Computed values

Calculations on a loss peak (mostly the O-H stretch of hydrogen-bonded OH bonded to Ga and In) in the infrared difference spectrum (after less before, reacting groups only, field normal to the surface, 20 cm-1 line width) of the step O-H* + WF6 → O-WF5* + HF on amorphous InGaZnO4 slab bearing 6.9 OH per square nanometer of surface (supercell cross-section 1.2 nm²) with r²SCAN+rVV10 (remark: not checked against measurements; one small patch, and a learned potential made the glass; the product may have lower forms) yield an integrated IR intensity of a single line as high as the loss peak, per cell of 9.2 km/mol.

Calculations on a loss peak (mostly the rock of CH3 bonded to N) in the infrared difference spectrum (after less before, reacting groups only, field normal to the surface, 20 cm-1 line width) of the step NMe2* + H* → HNMe2 (earlier: HNMe2 dissociates at a bond to H) on clean Ru(0001) (supercell cross-section 1.0 nm²) with r²SCAN+rVV10 (remark: not checked against measurements; the product may have lower forms) yield an integrated IR intensity of a single line as high as the loss peak, per cell of 3.4 km/mol.

With r²SCAN+rVV10, we obtain for a loss peak (mostly the O-H stretch of hydrogen-bonded OH bonded to two Hf) in the infrared difference spectrum (after less before, reacting groups only, field normal to the surface, 20 cm-1 line width) of the step O-H* + HfCl4 → O-HfCl3* + HCl on amorphous HfO2 slab bearing 6.7 OH per square nanometer of surface (supercell cross-section 1.2 nm²) (remark: not checked against measurements; one small patch, and a learned potential made the glass; the product may have lower forms) an integrated IR intensity of a single line as high as the loss peak, per cell of 9.8 km/mol.

With r²SCAN+rVV10, we obtain for a loss peak (mostly the Si-O stretch of O bonded to Hf and Si; the lower in wavenumber of 2 such) in the infrared difference spectrum (after less before, reacting groups only, field normal to the surface, 20 cm-1 line width) of the step (O)2HfCl2* + H2O → (O)2HfCl(OH)* + HCl (earlier: HfCl4 binds at O-H and loses Cl as HCl, then the grafted group loses Cl as HCl to another O-H) on amorphous SiO2 with 4.1 OH per nm² (1.5 nm² cell) (remark: not checked against measurements; one small patch, and a learned potential made the glass; the product may have lower forms) an integrated IR intensity of a single line as high as the loss peak, per cell of 10 km/mol.